DFT results

Calculations on cubic ZnS (110) on an orthorhombic perovskite YScO$_{3}$ (100) substrate with r²SCAN+rVV10 with HSE06 band edges yield a valence offset (film less substrate) of 1.69 eV and a conduction offset (film less substrate) of -1.21 eV. Calculations on triclinic HfZrO$_{4}$ (001) [baddeleyite (001)] on a monoclinic NiWO$_{4}$ (120) substrate with r²SCAN+rVV10 with HSE06 band edges yield a valence offset (film less substrate) of 0.10 eV and a conduction offset (film less substrate) of 1.58 eV. With r²SCAN+rVV10 with HSE06 band edges, we obtain for P21/m V2O5(001) on P21/c SrBiO3(011) a valence offset (film less substrate) of -1.87 eV and a conduction offset (film less substrate) of -0.13 eV. Calculations on orthorhombic SrZrO$_{3}$ (010) on an orthorhombic CaNb$_{2}$O$_{4}$ (100) substrate with r²SCAN+rVV10 with HSE06 band edges yield a valence offset (film less substrate) of -3.62 eV and a conduction offset (film less substrate) of -0.41 eV. Calculations on cubic GaP (110) on a cubic MgS (100) substrate with r²SCAN+rVV10 with HSE06 band edges yield a valence offset (film less substrate) of 1.54 eV and a conduction offset (film less substrate) of -0.09 eV. Calculations on F-43m InSb(110) on I-42d ZnSnSb2(110) with HSE06 (remark: not checked against measurements) yield a valence offset (film less substrate) of -0.07 eV and a conduction offset (film less substrate) of -0.34 eV. Calculations on tetragonal BPO$_{4}$ (100) on a tetragonal Ga$_{2}$AsP (112) [zincblende (110)] substrate with r²SCAN+rVV10 with HSE06 band edges yield a valence offset (film less substrate) of -6.34 eV and a conduction offset (film less substrate) of 1.54 eV. With r²SCAN+rVV10 with HSE06 band edges, we obtain for F-43m GaP(111)B on P-3m1 Tm2O2S(0001) (remark: 4f levels left out) a valence offset (film less substrate) of 1.32 eV and a conduction offset (film less substrate) of -0.60 eV. Calculations on cubic LaP (100) on a cubic GaSb (100) substrate with r²SCAN+rVV10 with HSE06 band edges yield a valence offset (film less substrate) of -0.72 eV and a conduction offset (film less substrate) of -1.26 eV. Calculations on monoclinic ZnAs$_{2}$ (100) on an orthorhombic SiS$_{2}$ (010) substrate with r²SCAN+rVV10 with HSE06 band edges yield a valence offset (film less substrate) of 2.40 eV and a conduction offset (film less substrate) of -0.59 eV. Calculations on SiO$_{2}$ (110) (I$\bar{4}$2d) on a monoclinic B$_{4}$C (010) substrate with r²SCAN+rVV10 with HSE06 band edges yield a valence offset (film less substrate) of -3.35 eV and a conduction offset (film less substrate) of 0.69 eV. With r²SCAN+rVV10 with HSE06 band edges, we obtain for monoclinic La$_{2}$SiO$_{5}$ (10$\bar{1}$) on a hexagonal MoTe$_{2}$ (0001) substrate a valence offset (film less substrate) of -1.75 eV and a conduction offset (film less substrate) of 3.29 eV. With r²SCAN+rVV10 with HSE06 band edges, we obtain for tetragonal PbTiO$_{3}$ (100) on a rhombohedral YOF (0001) substrate a valence offset (film less substrate) of 1.42 eV and a conduction offset (film less substrate) of -2.38 eV. Calculations on Pnma Sb2Se3(101) on P4/nmm PrOBr(001) with r²SCAN+rVV10 with HSE06 band edges (remark: 4f levels left out) yield a valence offset (film less substrate) of 1.67 eV and a conduction offset (film less substrate) of -2.36 eV. With r²SCAN+rVV10 with dielectric-dependent hybrid r²SCAN band edges, we obtain for cubic InSb (100) on a tetragonal CdZnTe$_{2}$ (001) [zincblende (100)] substrate, coincidence cell 4 (remark: not checked against measurements) a valence offset (film less substrate) of 0.58 eV and a conduction offset (film less substrate) of -1.16 eV. With r²SCAN+rVV10 with HSE06 band edges, we obtain for tetragonal Ca$_{4}$As$_{2}$O (001) on a spinel MgSc$_{2}$S$_{4}$ (100) substrate a valence offset (film less substrate) of 1.79 eV and a conduction offset (film less substrate) of 1.04 eV. Calculations on chalcopyrite CuInTe$_{2}$ (001) on a cubic CuI (100) substrate, coincidence cell 2 with r²SCAN+rVV10 with dielectric-dependent hybrid r²SCAN band edges (remark: not checked against measurements) yield a valence offset (film less substrate) of 0.41 eV and a conduction offset (film less substrate) of -1.75 eV. With r²SCAN+rVV10 with HSE06 band edges, we obtain for P42/mbc PdSe(001) on F-43m InP(100) a valence offset (film less substrate) of -0.04 eV and a conduction offset (film less substrate) of -0.52 eV. With r²SCAN+rVV10 with HSE06 band edges, we obtain for cubic SiGe (110) on a trigonal SrMg$_{2}$Sb$_{2}$ (0001) substrate a valence offset (film less substrate) of 0.31 eV and a conduction offset (film less substrate) of 0.03 eV. With r²SCAN+rVV10 with HSE06 band edges, we obtain for rhombohedral BaNiF$_{6}$ (10$\bar{1}$0) on a cubic Sc$_{2}$O$_{3}$ (100) substrate a valence offset (film less substrate) of -1.36 eV and a conduction offset (film less substrate) of -3.06 eV. With r²SCAN+rVV10 with HSE06 band edges, we obtain for cubic CdS (110) on a cubic SnF$_{3}$ (100) substrate a valence offset (film less substrate) of 1.14 eV and a conduction offset (film less substrate) of -0.72 eV. Calculations on cubic TiPtGe (100) on a spinel ZnRh$_{2}$O$_{4}$ (100) substrate with r²SCAN+rVV10 with HSE06 band edges yield a valence offset (film less substrate) of 0.89 eV and a conduction offset (film less substrate) of -0.54 eV. Calculations on tetragonal La$_{2}$Pd$_{2}$O$_{5}$ (100) on a tetragonal Sr$_{3}$SiO$_{5}$ (100) substrate with r²SCAN+rVV10 with HSE06 band edges yield a valence offset (film less substrate) of 0.44 eV and a conduction offset (film less substrate) of -2.32 eV. With r²SCAN+rVV10 with HSE06 band edges, we obtain for zinc-blende BN (110) on a tetragonal PdS (101) substrate a valence offset (film less substrate) of -1.34 eV and a conduction offset (film less substrate) of 3.57 eV.